Computed values

[r²SCAN+rVV10] C₂H₂ on NH-covered TiN(111) (θ = 1 ML NH, next-layer N sites), molecular adsorption, coverage 1.08 nm⁻² (remark: not checked against measurements; an idealized termination): electronic adsorption energy ΔE_ads, exothermic negative = -0.56 eV
[TASK] V_O–2H complex near the interface of m-HfO₂(001) on a-SiO₂, 1.5 Å from interface 1, on the monoclinic HfO₂ side (remark: one site in one model; shallow levels aren't counted; the passivant doesn't stay bonded at the defect; includes a wider rearrangement of the stack; its depth differs with its charge): thermodynamically stable charge state at EF = E_VBM of monoclinic HfO₂ = 4 e, thermodynamically stable charge q with EF at EC of monoclinic HfO₂ = -2 e
[ωB97M-V/SMD//B3LYP-D4] intermediate in the aqueous cleavage of the Si-O bond of Si(OSi(OH)3)(OH)2-OSi(OH)3 (a cluster model of SiO2) by acid hydrolysis with H3O⁺, 3 further explicit waters, etchant at 1 mol/L, associative path; at this point: adduct: WBI of the Si–O bond to the leaving group = 0.61, net atomic charge of the silicon centre from intrinsic atomic orbitals = 1.91 e, charge of the departing O atom in the intrinsic atomic orbital basis = -1.03 e
[r²SCAN+rVV10] wurtzite AlN with Mg on an Al site paired with a vacant N site at the 180° domain wall on (101̄0), IDB* (zigzag) domain wall, defect charge +2, positions (0.333, 0.667, 0) and (-0.333, 0.333, 0) in units of the non-polar parent lattice vectors, 93 Å² of wall per defect (remark: not checked against measurements; uncorrected for its images' field, which can attract the wall): binding energy between defect and domain wall, Eb > 0 for attraction = 0.594 eV, magnitude of the energy change of the defect from one domain to the other = 0.000 eV
[ωB97M-V/SMD//B3LYP-D4] aqueous reaction Si(OH)₃-NH₂ + F⁻ (Si–N cleavage, SiN_x cluster model), 1 further explicit water, etchant at 1 mol/L, associative path (remark: this method missed its lab check; in ωB97M-V/SMD it lies below a neighboring minimum, so is no barrier from that side; with so few waters the separated reactants lie too high, so the etchant seems too reactive): free energy of the H-transfer transition state TS3 relative to the isolated reactants at 25 °C = 3.3 kJ mol⁻¹
[optB88-vdW//rev-vdW-DF2] the reaction Al(CH3CH(CH2)CH3)I* → AlI* + CH3CH(CH2)CH3* on Al-terminated Al3Ta(110) (remark: the same calculation in rev-vdW-DF2 missed its lab check): intrinsic activation energy of the surface step, from the adsorbed reactant = 0.68 eV
[DD-PBE0 on HSE06 geometries] monoclinic hafnium(IV) oxide, point defect Ruᵢ, charge +2, spin 1, about Ci symmetry, nucleus: Ru with 4 O at 2.00 Å and 2 Hf at 2.56 to 2.57 Å, part of the defect and with the most spin (remark: transition-metal guests' couplings missed their lab check; the ground state is unsure; the orbital term is left out, and may be large): ¹⁰¹Ru isotropic hyperfine constant = -39.9 MHz, b(¹⁰¹Ru) [A∥ = a + 2b] = 16.6 MHz
[B2GP-PLYP-D3(BJ)//ωB97X-D3(BJ)] loss of SH from Zn(SH)₂ to give Zn(SH) in the gas phase (remark: not checked against measurements): bond cleavage energy at 0 K = 3.51 eV
[PBEsol on rescaled r²SCAN geometries] molybdenum monocarbide (MoC) (P6̄m2), point defect Hᵢ, at 1 bar H₂, assuming no compound formation (remark: not checked against measurements): log10 of the hydrogen solubility (atoms per host atom) at 100 °C = -11.3, log10 of the hydrogen solubility (atoms per host atom) at 400 °C = -7.9, log10 of the hydrogen solubility (atoms per host atom) at 800 °C = -6.4
[HSE06 on r²SCAN geometries] a-In–Ga–Zn–O with cation ratio In:Ga:Zn = 2:1:1, O atom (bonded to 1 In and 2 Ga; 3.25 Å from the defect) at an O vacancy holding one H (charge -1; as H on metal; the missing O was bonded to 2 In and 1 Ga; nearest metals Ga at 1.5 Å, In at 1.7 Å, In at 2.3 Å, Ga at 3.8 Å and In at 3.9 Å) (remark: such values missed their lab check; a learned potential made the glass; metals trap two of the electrons, and in HSE06 such forms are almost never as stable as charge +1): ¹⁷O quadrupolar coupling constant C_Q = 5.12 MHz
[rev-vdW-DF2] an adlayer of C6H6 on Si-terminated tetragonal MoSi2(112), 1.24 nm² cell (remark: not checked against measurements): mean adsorption energy (per adsorbate, negative for favorable adsorption) at a surface density of 0.8 nm⁻² = -0.87 eV, mean adsorption energy (per adsorbate, negative for favorable adsorption) at a surface density of 1.6 nm⁻² = -0.75 eV
[optB86b-vdW] bilayer of WSSe (Se-W-S from the bottom) on MoSSe (S-Mo-Se from the bottom) in AbA CaC stacking, site letters run upward, cations lowercase and anions uppercase, layers constrained to equal in-plane lattice constants (remark: not checked against measurements; sensitive to the choice of valence shells): E − E(AbA BcB) = -0.81 meV per unit cell, van der Waals gap (distance between facing atomic planes) = 3.238 Å
[rev-vdW-DF2//r²SCAN+rVV10] a-Al₂O₃ with an OH site density of 7.2 sites/nm², inhibitor layer of 1-hexyne (bound by BuCCH + H* → C6H11*), simulation cell cross-section 1.11 nm² (remark: r2SCAN+rVV10 missed its lab check on layers' densities and losses; one patch of a glass that a learned potential made; sensitive to the site; the slab has a lower form; this layer may not form): differential reaction energy per molecule between coverages of 0 and 0.9 nm⁻² = -1.99 eV, differential reaction energy per molecule between coverages of 0.9 and 1.8 nm⁻² = -1.97 eV, differential reaction energy per molecule between coverages of 1.8 and 2.7 nm⁻² = -1.70 eV, differential reaction energy per molecule between coverages of 2.7 and 3.6 nm⁻² = -1.72 eV, differential reaction energy per molecule between coverages of 3.6 and 4.5 nm⁻² = -1.12 eV
[transition-state theory on HSE06-D3(BJ)//r²SCAN+rVV10] native cobalt oxide, modelled as wurtzite CoO(0001) with 5.7 bridging OH/nm², reaction [C4H9S]* + HfCl4 → Cl* + [C4H9S]HfCl3 at a full inhibitor layer of butanethiol (bound by BuSH + OH* → C4H9S* + H2O; 5.7 per nm²), surface cell area 1.40 nm², p = 10 Pa (remark: not checked against measurements; from a constrained structure, not a true saddle; the final products' energy is unknown; with estimated vibrations): log₁₀ of the net reaction rate per surface site (s⁻¹) at 150 °C, side reactions ignored = -30.0, log₁₀ of the net reaction rate per surface site (s⁻¹) at 250 °C, side reactions ignored = -24.5, log₁₀ of the net reaction rate per surface site (s⁻¹) at 350 °C, side reactions ignored = -20.7
[r²SCAN+rVV10] Hf(NEtMe)4 adsorbed on amorphous InGaZnO4 with 6.9 OH per nm², coverage 0.43 per nm², intact (remark: one small patch, and a learned potential made the glass; the surface is metastable, as it has a lower form; at best metastable, as a reacted form is lower in r2SCAN+rVV10): surface deformation energy = 1.37 eV, adsorbate deformation energy = 1.40 eV, interaction energy of adsorbate and substrate frozen in their adsorbed geometries = -5.36 eV, nonlocal dispersion contribution to the adsorption energy = -1.05 eV
[HSE06] SiO2 on Si(001) (model 4), Si dangling bond (backed by three Si, a centre of the Pb family) near the interface, 1.3 Å into the Si from interface 1 (remark: one site in one model): spin-only total magnetic moment of the supercell, charge state 0 = 1 μ_B, nearest-neighbor distance of the Si atom, to Si, charge state 0 = 2.327 Å, IAO charge of the Si atom, charge state 0 = -0.12 e, largest atomic Hirshfeld spin population, on Si, charge state 0 = 0.60 μ_B
[r²SCAN+rVV10] wurtzite AlN alloyed with Y at 33.3% of the cation sites, (0001) film, equibiaxial strain -3%, one SQS realization, cell contents Al₃₂Y₁₆N₄₈ (remark: not checked against measurements): stiffened longitudinal acoustic velocity along c = 8.41 km/s
[B2GP-PLYP-D3(BJ)//ωB97X-D3(BJ)] the gas-phase dissociation GeCl3(dmae) → GeCl3 + dmae, dmae: 2-dimethylaminoethoxo (remark: not checked against measurements): bond cleavage energy at 0 K = 3.98 eV
[HSE06 on r²SCAN geometries] a-In–Ga–Zn–O with cation ratio In:Ga:Zn = 4:2:3, O atom (bonded to 2 In and 2 Zn; 3.43 Å from the defect) at interstitial H (charge -1; as H on metal; nearest metals In at 1.8 Å, Zn at 2.3 Å, In at 2.8 Å, Zn at 3.0 Å and Zn at 3.1 Å) (remark: such values missed their lab check; a learned potential made the glass; usually not the lowest form at this charge): ¹⁷O quadrupolar coupling constant C_Q = 2.31 MHz
[ωB97X-D3(BJ)] gaseous La(NH2)2⁻, singlet, anion of: diamidolanthanum: E_ZPE = 1.257 eV, lowest harmonic vibrational frequency = 88 cm⁻¹, max. harmonic vib. freq. = 3594 cm⁻¹
[PBEsol on r²SCAN+rVV10 geometries] free-standing (101) slab of tetragonal (P42/nmc) Hf₀.₅Zr₀.₅O₂ with 5 cation layers, indices for lattice parameters 3.6, 3.6 and 5.2 Å, cation planes alternately Hf and Zr, ε_biaxial = -1.5%, pristine surfaces (remark: not checked against measurements): surface energy per unit area (mean of both faces, relative to the equally strained crystal) = 1.11 J/m^2, energy relative to the unstrained bulk monoclinic (P21/c) phase = 415.4 meV per cation, energy of the equally strained parent crystal relative to the unstrained bulk monoclinic (P21/c) phase = 113.0 meV per cation, vacuum level of the positively polarized surface relative to the negatively polarized surface = -0.06 eV
[vdW-DF2] CO adsorbed on the Ru(0001)(2×2)-O surface with O in hcp hollows at 1/4 ML, molecular adsorption, coverage 0.99 nm⁻² (remark: not checked against measurements): electronic adsorption energy ΔE_ads, exothermic negative = -1.51 eV
[ωB97M-V//ωB97X-D3(BJ)] product complex of the gas-phase reaction CH3CH2SH + Si(OH)3(Si(OH)3) → SiH(OH)3 + Si(OH)3(SCH2CH3), singlet; second reactant: a molecular model of an oxygen vacancy, which is an Si-Si bond; surface modeled: silica (remark: not checked against measurements): 298 K enthalpy referenced to the isolated reactants = -127.7 kJ mol⁻¹
[r2SCAN] C15 HfMo₂ (remark: not checked against measurements): squared Drude plasma energy = 26.5 eV²